Computed values

According to r2SCAN on r2SCAN+rVV10 geometries, the adsorbed product of the step Ta-O-H* + HfCl4 → Ta-O-HfCl3* + HCl (earlier: TaCl5 binds at O-H and loses Cl as HCl, then H2O replaces the grafted group's Cl with OH, releasing HCl (four times)) on (101) surface of α-cristobalite SiO2 with a single-silanol density of 4.9 nm⁻² (coverage 0.61 per nm²) (remark: the product may have lower forms) has a vacuum-level shift upon adsorption (vs. the adsorbate-free surface) of 0.12 eV.
At the r2SCAN on r2SCAN+rVV10 geometries level, intact adsorbed Mo(CO)6 on monoclinic HfO2(-111) hydroxylated to 2.3 bridged and 2.3 terminal OH groups/nm² (coverage 0.76 per nm²) (remark: a bond of the surface opens) shows a vacuum-level shift upon adsorption (vs. the adsorbate-free surface) of 0.35 eV.